Calculated properties

Within WC, cubic gallium (I-43d) (biaxially strained by +1% in the (111) plane) is found to have a D(E) averaged from about 0.2 eV below to about 0.2 eV above E_F of 0.400 states/eV per atom.
In the lab, unstrained MgTe (β, wurtzite, P63mc) shows a band gap of 3.49 eV (direct). wurtzite magnesium telluride (biaxially strained by -1% in the (0001) plane) was studied in DFT-HSE06, where its theoretical E_g equals 3.15 eV.
Within PW91, monoclinic BiPbZn2 (Pm) is found to have a D(E) averaged from about 0.2 eV below to about 0.2 eV above E_F of 0.414 states/eV per atom and an avg. Fermi velocity v_F of 9.374 10⁵ m/s.
CrSb3Fe2O9 (C2/m) was studied in PBE+U, where its a equals 18.09 angstrom, its unit-cell parameter b equals 7.711 angstrom, its cell length c equals 5.783 angstrom and its angle β between the conventional lattice vectors a and c equals 107.3 degrees.